An O atom (bonded to 1 In, 2 Ga and 1 Zn; 2.53 Å from the defect) at an O vacancy holding one H (charge +1; as H on metal; the missing O was bonded to 1 In and 2 Zn; nearest metals Zn at 1.8 Å, In at 2.2 Å, Zn at 2.3 Å, In at 2.8 Å and Ga at 3.1 Å) in a-InGaZnO₄ model prepared by cooling at 270 K/ps was studied in HSE06 on r2SCAN geometries (remark: such values missed their lab check; a learned potential made the glass; includes a lasting rearrangement of the glass), where its C_Q(¹⁷O) equals 1.75 MHz.